When PbCoC2O6 in R-3m is calculated with r²SCAN, the ρ_calc is 5.517 g/cm^3, the ⟨d_NN⟩ is 1.521 Å, the unit-cell parameter a is 4.969 Å, the lattice constant c is 16.30 Å and the mean distance d_avg of the 6 nearest atoms from the Co site is 2.048 Å.
When Ag3Pd5 in C2/m (C2/m order with 54% unlike pairs) is calculated with r²SCAN, the ρ_calc is 11.29 g/cm^3, the ⟨d_NN⟩ is 2.784 Å, the unit-cell parameter a is 19.09 Å, the lattice parameter b is 2.784 Å, the lattice constant c is 4.891 Å and the β (conventional cell) is 104.3 deg.
When Hf5ZrO3 in R3, No. 146 is calculated with r²SCAN, the ρ_calc is 12.34 g/cm^3, the ⟨d_NN⟩ is 2.295 Å, the unit-cell parameter a is 5.569 Å, the lattice constant c is 15.51 Å and the mean distance d_avg of the 6 nearest atoms from the O site is 2.312 Å.
We ran r²SCAN on Cd5Cu in Pmmm, No. 47 and found that its ρ_calc is 8.727 g/cm^3, its ⟨d_NN⟩ is 2.875 Å, its unit-cell parameter a is 2.992 Å, its lattice parameter b is 3.406 Å, its lattice constant c is 11.68 Å and its minimum nearest-neighbour distance for Cu is 2.758 Å.